First-principles data

Calculations on V2O5 (space group Pnma) with r2SCAN+rVV10 yield a theoretical density of 3.55 g/cm^3, an energy above the lowest-energy combination of other phases of 24 meV/atom and a crystal binding energy relative to isolated atoms of 5.92 eV/atom. Experimentally, V2O5 (Pmmn) has a density of 3.357 g/cm³ and a cohesive energy of 5.56 eV per atom.
Calculations on V3CAs (space group Pnma) with r2SCAN meta-GGA yield a theoretical density of 6.56 g/cm^3, an energy above the lowest-energy combination of other phases of 23 meV/atom, a crystal binding energy relative to isolated atoms of 5.50 eV/atom and a DOS at the Fermi level of 0.64 per eV per atom.